Calculated properties

Ba4Ni5P5 in Cmcm was studied in DFT-PBE, where its volume equals 20.1 Å³ per atom.